formula, system, method, rise of the MoF (at 15.34 fs) [Å], rise of the MoF (at 31.86 fs) [Å], rise of the MoF (at 50.37 fs) [Å], rise of the MoF (at 73.57 fs) [Å], rise of the MoF (at 96.45 fs) [Å], rise of the MoF (at 128.17 fs) [Å]
"initially bare Mo(100), then modified (added F: 2.5 per nm²)", "recoil ejection of MoF from the surface, kick along the outward normal to the group MoF as a whole with ligands that it shared with its neighbours, which has 9 Mo-Mo and 1 F-Mo bonds to the surface and whose Mo lies 1.67 Å below the highest atom, 0.79 nm² cell at 0 K, one trajectory after a recoil of 7.908 eV", r2SCAN molecular dynamics, 0.54, 1.05, 1.54, 2.06, 2.51, 3.02